First-principles data

Formula; Symmetry; Method; Volume [Å³/atom]
monoclinic Pb2Nb2O7; C2/m; PBEsol; 17.9